{"compound": "Zn₂AlBiO₆", "space_group": "R3, no. 146", "system": "(11-20) in-plane biaxial strain of -3%, no out-of-plane cell relaxation", "method": "r²SCAN", "strain energy per atom [meV/atom]": 24.31, "average in-plane normal stress (+ tensile, − compressive) [GPa]": -12.86}
{"compound": "NbGa", "space_group": "Cmcm, no. 63", "system": "(010) biaxial strain, ε = -1%", "method": "SevenNet-0 (machine-learned potential)", "strain energy per atom [meV/atom]": 2.432, "average in-plane normal stress (+ tensile, − compressive) [GPa]": -2.354}
{"compound": "Li4Cl3Br", "space_group": "Pm-3m", "system": "-1.2% biaxial strain in the (001) plane", "method": "r²SCAN", "strain energy per atom [meV/atom]": 1.034, "average in-plane normal stress (+ tensile, − compressive) [GPa]": -0.805}
{"compound": "K2NaIrH6", "space_group": "Fm-3m", "system": "+1.6% biaxial strain in the (110) plane, other dimensions held", "method": "PET-MAD-S 1.6 (machine-learned potential)", "strain energy per atom [meV/atom]": 1.595, "average in-plane normal stress (+ tensile, − compressive) [GPa]": 1.167}